formula & symmetry & case & theory & result \\
\hline
tetragonal Ir$_{5}$Sn$_{7}$ & I4mm & platinum on the iridium site (Pt$_{\mathrm{Ir}}$) (9-fold site), substitution level 1/15 & SCAN+rVV10 & density of states within about 0.4 eV of the Fermi level 0.320 states/eV per atom \\
S₂Se₂VW & #156 & - & rVV10 & density of states within about 0.4 eV of the Fermi level 0.282 states/eV per atom; spin polarisation near the Fermi level -34.82 %; largest spin moment on one atom 0.808 μB \\
φ-AgIn$_{2}$ & I4/mcm & - & vdW-DF2 & density of states within about 0.4 eV of the Fermi level 0.403 states/eV per atom \\
hexagonal Hf$_{4}$ZnN$_{3}$ & P6$_{3}$/mmc & carbon on the nitrogen site (C$_{\mathrm{N}}$) (site 2 of 2), substitution level 1/18 & DFT-r2SCAN & density of states within about 0.4 eV of the Fermi level 0.328 states/eV per atom \\
orthorhombic Ba$_{2}$Cu$_{3}$O$_{4}$Br$_{2}$ & Fmmm & antimony on the copper site (Sb$_{\mathrm{Cu}}$) (site 1 of 2), substitution level 1/9 & vdW-DF-C09 & density of states within about 0.4 eV of the Fermi level 0.247 states/eV per atom; net spin moment of the cell 0.005 μB; largest spin moment on one atom 0.002 μB \\
trigonal Y$_{3}$NiCu$_{2}$Al$_{3}$ & P31m & - & DFT (LDA) & density of states within about 0.4 eV of the Fermi level 0.751 states/eV per atom \\
HfTaS₂Se₂ & - & ultrathin sheet & DFT-PBEsol & density of states within about 0.4 eV of the Fermi level 0.352 states/eV per atom \\
AgSn2TeSe3 & R-3m & neutral Ag vacancy, 28-atom cell & SCAN+rVV10 & density of states within about 0.4 eV of the Fermi level 0.350 states/eV per atom \\